Calculated properties

Q: What does r2SCAN meta-GGA give for trigonal Mg2SeS [#156]?
A: The electron DOS mass m_de is 0.26 m₀, the effective DOS N_c (T = 300 K) is 3.2e+18 per cm³, the spacing of the two lowest CBs is 1.30 eV, the valence-band hole effective mass is 1.8 m₀, the hole DOS effective mass is 3.6 m₀ and the valence-band effective DOS at 300 K is 1.7e+20 per cm³.

Q: What does r2SCAN+U give for triclinic RbFeAs2O7 [#2]?
A: The electron DOS mass m_de is 19 m₀, the effective DOS N_c (T = 300 K) is 2.1e+21 per cm³, the energy separation to the next conduction band of the same spin is 0.04 eV, the valence-band hole effective mass is 10 m₀, the hole DOS effective mass is 12 m₀ and the valence-band effective DOS at 300 K is 1e+21 per cm³.

Task: estimate the r2SCAN+rVV10 result for trigonal Mg3Ge2O5(OH)4 [#157].
Answer: electron DOS mass m_de 0.51 m₀, effective DOS N_c (T = 300 K) 9e+18 per cm³, spacing of the two lowest CBs 3.66 eV, valence-band hole effective mass 4.5 m₀, hole DOS effective mass 9.9 m₀ and valence-band effective DOS at 300 K 7.8e+20 per cm³

Q: What does r2SCAN+U give for monoclinic SrV6O11 [#11]?
A: The electron DOS mass m_de is 3.4 m₀, the effective DOS N_c (T = 300 K) is 1.6e+20 per cm³, the energy separation to the next conduction band of the same spin is 0.00 eV, the absolute energy difference between the majority- and minority-spin conduction band edges is 0.73 eV, the valence-band hole effective mass is 4.4 m₀ and the hole DOS effective mass is 3.0 m₀.